compound; space group; system; theory; remark; result
the gas-phase dissociative ionization e⁻ + IrCl2(OH) → IrCl(OH)⁺ + Cl + 2 e⁻; -; -; ωB97M-V//ωB97X-D3(BJ); "not checked against measurements; includes a large, rough spin-orbit shift; a ground state's spin is unsure; spin-contaminated"; thermochemical threshold Eth(0 K) 12.11 eV
bixbyite La2O3; -; Si replacing La, on the 24d site with 6 O neighbours at a mean 2.45 Å; r²SCAN; this charge state isn't settled; "nearest-neighbor Si-O distance (charge state +1) 1.68 angstrom; off-center displacement of Si (charge state +1) 0.38 angstrom; nearest-neighbor Si-O distance (charge state -1) 1.75 angstrom; off-center displacement of Si (charge state -1) 0.71 angstrom"
two-atom system of uncharged Cu and Os in free space; -; lowest electronic state found, relative to the separate atoms; scalar-relativistic r2SCAN; not checked against measurements; "interaction energy at a separation of 0.35 Å 7748.8 eV; interaction energy at a separation of 0.4 Å 5233.1 eV; interaction energy at a separation of 0.45 Å 3663.3 eV; interaction energy at a separation of 0.5 Å 2631.0 eV; interaction energy at a separation of 0.6 Å 1395.9 eV; interaction energy at a separation of 0.7 Å 753.9 eV"
TiSi2; Fddd; free-standing 1.07 nm thick (001) film, with a the shortest axis and c the longest, 5 atomic layers, 300 K, current along [1-10]; RPBE on rescaled r2SCAN geometries; "not checked against measurements; functionals differ widely on its moments"; "ballistic conductance per unit width 4.76 G₀/nm; area-specific ballistic conductance G_bal/A 0.343 ×10¹⁵ S/m²; (G_bal/A)/(G_bal/A)_bulk 0.559; conductivity ratio σ/σ_bulk assuming equal, constant relaxation times 0.312"
Sb-doped InGaZnO4 (R3m, 6.25% of Zn sites, 7.7×10²⁰ cm⁻³); -; crystal with Ga and Zn in separate layers, periodic array of neutral dopants, at the undoped r2SCAN lattice, site symmetry m; r²SCAN; not checked against measurements; "mean NN distance dNN of Sb 2.127 angstrom; smallest first-neighbour distance around antimony 2.059 angstrom; largest distance from Sb to a nearest neighbor 2.166 angstrom; Sb off-centering distance 0.28 angstrom; average first-shell distance around the replaced atom in the undoped lattice 1.987 angstrom; mean linear strain ε_lin if the fixed-cell constraint were released 0.353 %"
Bi–Bi pair (neutral atoms, isolated); -; lowest electronic state found, spin-unrestricted; scalar-relativistic r2SCAN; spin-contaminated, so the true ground state's may differ; "difference between the numbers of majority- and minority-spin electrons at 0.7 Å 0.00; difference between the numbers of majority- and minority-spin electrons at 0.9 Å 0.00; difference between the numbers of majority- and minority-spin electrons at 2.6 Å 0.00"
AlMe2Cl adsorbed on β-Si3N4(10-10) with 4.5 NH2 and 4.5 NH per nm²; -; coverage 0.76 per nm², intact; HSE06-D3//r2SCAN+rVV10; "not checked against measurements; counts from the monomer, though the vapour can be largely dimers"; Ead (negative values indicate attraction to the surface) -2.09 eV
HI adsorbate on a clean TiO2(101) substrate (anatase phase); -; coverage 0.86 per nm², reacted: split into I (on Ti) and H (on O), 1 I-H bond opened; r2SCAN+rVV10; "not checked against measurements; other products may be lower"; reactive adsorption energy relative to the gas-phase molecule (negative = exothermic) -1.09 eV
the reaction CH2CCHCH* → CH2CCHC* + H* on Rh(111); -; -; harmonic transition-state theory on optB88-vdW//rev-vdW-DF2; the same calculation in rev-vdW-DF2 missed its lab check on barriers; "log10(k1/s⁻¹), forward step, T = 200 °C 7.9; log10(k1/s⁻¹), forward step, T = 300 °C 8.8; log10(k1/s⁻¹), forward step, T = 400 °C 9.4; log10 of the reverse rate constant in s⁻¹ at 300 °C, per site at unit coverages 8.4"
substrate-free ZrO2 film 7 cation layers thick, cut parallel to the (100) plane of the tetragonal P42/nmc crystal; -; indexed on a 3.6 × 3.6 × 5.2 Å cell, bare; r2SCAN+rVV10; "not checked against measurements; the k-mesh can miss a band edge"; electron affinity from the bulk CBM, averaged over both surfaces 1.55 eV
InGaZnO4 (amorphous, low density, 5.53 g/cm³); -; "O atom (bonded to 3 Ga; 3.22 Å from the defect) at an O vacancy holding one H (charge -1; as H on metal; the missing O was bonded to 1 Ga and 2 Zn; nearest metals Zn at 1.8 Å, Zn at 2.5 Å, Ga at 2.7 Å, Zn at 3.4 Å and Ga at 3.8 Å)"; LAK on r2SCAN geometries; "such values missed their lab check; a learned potential made the glass; metals trap two of the electrons, and in HSE06 such forms are almost never as stable as charge +1"; C_Q (e²qQ/h) of ¹⁷O 4.97 MHz
gas-phase protolysis Ru(C2H5)Cp(CO)2 + HI → Ru(C2H5)I(CO)2 + CpH; -; -; PW6B95-D3(BJ)//ωB97X-D3(BJ); the same calculation in ωB97M-V missed its lab check on activation energies; H(TS) − H(separated reactants) at 298 K on the singlet (S = 0) surface 106.3 kJ/mol
MFM capacitor at V = 0 (film: Pca21 Hf0.5Zr0.5O2 (001), both electrodes: W (110)); -; 8 cation planes thick, ordered alloy, bcc W strained to fit the film, abrupt single-domain model, polarization counted from cubic fluorite, with 1/2 O added and 1/2 H added for each outermost cation at its top interface, polarized away from the top interface; TASK on r2SCAN+rVV10 geometries; not checked against measurements; out-of-plane electric field E_film (negative if opposed to the polarization P) 1.1 MV/cm
amorphous SiO2 with 4.1 OH per nm²; -; "reaction [CH3O3S]* + Hf(NMe2)4 → NMe2* + [CH3O3S]Hf(NMe2)3 (Hf(NMe2)4 = tetrakis(dimethylamido)hafnium) at a full inhibitor layer of methanesulfonic acid (bound by MeSO3H + OH* → CH3SO3* + H2O; 3.4 per nm²), less one molecule per cell,, 1.45 nm² cell, gas at 10 Pa"; transition-state theory on HSE06-D3(BJ)//r2SCAN+rVV10; "not checked against measurements; a higher saddle may lie on the way; an unconfirmed saddle; one patch of a glass that a learned potential made; the separated products may be too high; the slab has a lower form; with estimated vibrations"; "common logarithm of the net per-site reaction rate in s⁻¹ at 150 °C, competition from other reactions ignored -0.2; common logarithm of the net per-site reaction rate in s⁻¹ at 250 °C, competition from other reactions ignored -1.0; common logarithm of the net per-site reaction rate in s⁻¹ at 350 °C, competition from other reactions ignored -1.6"
electron-induced loss of a singly charged fluorine cation from gas-phase C2F5CH2OH leaving neutral CF3CFCH2OH and 2 free electrons; -; parent molecule: 2,2,3,3,3-pentafluoro-1-propanol; B2GP-PLYP-D3(BJ)//ωB97X-D3(BJ); this method's mean absolute error is over its lab check's limit; thermochemical threshold Eth(0 K) 22.31 eV
(20-21) twin in WC-type MoP; -; -; r²SCAN; not checked against measurements; W_sep 2.87 J m-2
SiH2(NHtBu)2 adsorbed on 4H-SiC(0001), with one OH on each top Si atom; -; coverage 0.56 per nm², intact; RPBE-D3//r2SCAN+rVV10; "not checked against measurements; an idealized termination"; Ead (negative values indicate attraction to the surface) -0.65 eV
adsorbed WO(OH)Cl2 on Si-terminated tetragonal WSi2(112); -; -; rev-vdW-DF2; the surface itself rearranges; "net charge of the adsorbed species by Bader analysis -2.37 e; change in work function due to adsorption of one adsorbate per 1.24 nm² 0.40 eV; highest harmonic vibrational frequency of the adsorbate 3403 cm⁻¹"
Si; -; interstitial Pt atom, charge +1, spin 1/2, about C2h symmetry, nucleus: Si with 4 Si at 2.34 to 2.36 Å, 2.34 Å from the atom with the most spin, mean of 2 alike; HSE06; "probably depends on the cell's size; the isotropic part lacks core polarization"; "eigenvalue of A(²⁹Si) closest to zero 2.70 MHz; ²⁹Si hyperfine parameter A2 (principal values ordered by magnitude) 5.24 MHz; silicon-29 hyperfine interaction along the principal axis of strongest coupling 5.92 MHz"
reaction Zr(N(CH3)2)(Cp)* → Zr(Cp)* + N(CH3)2* on Si-terminated ZrSi2(021) (axes c < a < b); -; -; harmonic transition-state theory on rev-vdW-DF2; this method missed its lab check on barriers; "log10(k1/s⁻¹), forward step, T = 200 °C 9.8; log10(k1/s⁻¹), forward step, T = 300 °C 10.4; log10(k1/s⁻¹), forward step, T = 400 °C 10.8; log10 of the reverse rate constant in s⁻¹ at 300 °C, per site at unit coverages 3.9"
VSi2; P6_222; free-standing (0001) nanofilm (thickness 0.84 nm), 4 atomic layers, 300 K, current along [11-20]; RPBE on rescaled r2SCAN geometries; not checked against measurements; "ballistic Landauer conductance per unit width at μ − EF = -0.2 eV 4.29 G₀/nm; ballistic Landauer conductance per unit width at μ − EF = -0.1 eV 3.64 G₀/nm; ballistic Landauer conductance per unit width at μ − EF = +0.1 eV 4.66 G₀/nm; ballistic Landauer conductance per unit width at μ − EF = +0.2 eV 4.69 G₀/nm"
bare (110) face of InP; -; "O atom (bonded to H and C; donating an H bond to O) of intact adsorbed acetylacetone (enol), coverage 0.68 per nm²"; r2SCAN ΔSCF on r2SCAN+rVV10 geometries; "its lab check passed, but had no case like this; less sure, as electrons probably drifted into a level that the hole pulls down"; O 1s binding energy (referenced to the vacuum level of the adsorbate-free surface, calibrated to one measured line) 538.53 eV
clean Ru(0001); -; band of the antisymmetric C-H stretch of CH3 bonded to three Ru (one mode per cell) at the reacting site before the step Me* + H* → CH4 (earlier: CH4 dissociates at a bond to H), 1.0 nm² cell; r2SCAN+rVV10; not checked against measurements; per-cell infrared absorption intensity for light polarized normal to the surface 0.0 km/mol
bixbyite Y2O3; -; Ir replacing Y, on the 8a site with 6 O neighbours at a mean 2.28 Å, in the growth that favours it most, with chemical potentials relative to the elements of 0 eV for Ir and -7.44 eV for Y; r2SCAN with HSE06 band edges; not checked against measurements; "charge-state +3 formation energy (EF at the VB maximum) -3.81 eV; charge-state +2 formation energy (EF at the VB maximum) -2.78 eV; charge-state +1 formation energy (EF at the VB maximum) -0.96 eV; charge-state 0 formation energy (EF at the VB maximum) 1.64 eV; charge-state -1 formation energy (EF at the VB maximum) 6.14 eV; charge-state -2 formation energy (EF at the VB maximum) 10.73 eV"
dissociative electron attachment to gas-phase BHCl2 yielding Cl⁻ and BHCl; -; -; CCSD(T)//ωB97X-D3(BJ); not checked against measurements; thermochemical threshold Eth(0 K) 1.65 eV
bare Mo(110); -; "reaction Mo(PhEt)2 → C16H19Mo* + H* (by C-H scission; Mo(PhEt)2 = bis(ethylbenzene)molybdenum) at a full inhibitor layer of acetic acid (bound by AcOH → C2H3O* + O* + ½ H2; 3.9 per nm²), less one molecule per cell,, 1.54 nm² cell"; optB88-vdW//r2SCAN+rVV10; "not checked against measurements; an unconfirmed saddle; the adsorbed precursor is ionized, so this holds only at about one per cell; the inhibitors move aside, over an unknown barrier"; ΔE‡ (from the adsorbed state) 0.51 eV
fluorinated β-Ga2O3(010), with 2.9 terminal F and 8.7 bridging F per nm²; -; etch step *GaF3 + HCl(g) → *GaF3-Cl + H (on 1 O) (HCl splitting its H-Cl bond), 1.37 nm² cell; RPBE//r2SCAN+rVV10; "not checked against measurements; the surface is metastable, as it has a lower form"; "intrinsic activation barrier (referenced to the adsorbed reactants) 1.41 eV; transition-state energy relative to the separated reactants 1.39 eV"
an O vacancy near the interface of amorphous HfO2 on monolayer MoS2; -; 3.1 Å into the amorphous HfO2 from interface 1, total charge +1, reaction: H in the O vacancy → the vacancy + H on a nearby anion; HISS; "one path at one site in one model; not checked against measurements"; activation energy of the forward reaction 2.65 eV
clean W(110); -; "reaction HfCp(OMe)3 → C8H13HfO3* + H* (by C-H scission; HfCp(OMe)3 = (cyclopentadienyl)trimethoxohafnium) at a full inhibitor layer of acetic acid (bound by AcOH → C2H3O2* + ½ H2; 7.4 per nm²), 1.48 nm² cell, gas at 10 Pa"; transition-state theory on rev-vdW-DF2//r2SCAN+rVV10; "not checked against measurements; the inhibitors move aside, over an unknown barrier; with estimated vibrations"; "activation energy for reaction out of the adsorbed state from the Arrhenius equation at 250 °C 2.78 eV; log10(k/s⁻¹) from the adsorbed state at 250 °C -19.7; log10(k_rev/s⁻¹) at 250 °C 9.3; log10 of the reaction probability at 250 °C -34.6"
clean Pt(111); -; inhibitor layer of bis(dimethylamino)dimethylsilane (bound by SiMe2(NMe2)2 → SiC6H17N2* + ½ H2), 1.67 nm² cell; optB88-vdW//r2SCAN+rVV10; "r2SCAN+rVV10 missed its lab check on layers' densities and losses; another form might fill its gaps"; "incremental reaction energy per molecule from 0.6 to 1.2 molecules per nm² -1.05 eV; incremental reaction energy per molecule from 1.2 to 1.8 molecules per nm² -0.52 eV"
two-atom system of uncharged S and Pb in free space; -; lowest electronic state found, spin-unrestricted; scalar-relativistic ωB97M-V; unlike r2SCAN's; "difference between the numbers of majority- and minority-spin electrons at 0.45 Å 2; difference between the numbers of majority- and minority-spin electrons at 0.6 Å 0.00"
gas-phase ligand exchange TiCpCl3 + AlH3 → TiHCpCl2 + AlH2Cl; -; -; ωB97X-D3(BJ); -; "d(Ti-Cl) for the reacting bond of reactant 1 2.21 angstrom; BO_Mayer(Ti–Cl) of the reacting bond in reactant 1 1.14; atomic charge of Ti in the first reactant from Hirshfeld population analysis 0.35 e; separation between the Al and H atoms of the second reactant's reacting bond 1.59 angstrom; BO_Mayer(Al–H) of the reacting bond in reactant 2 0.95; Hirshfeld (stockholder) charge of aluminum in the second reactant 0.49 e"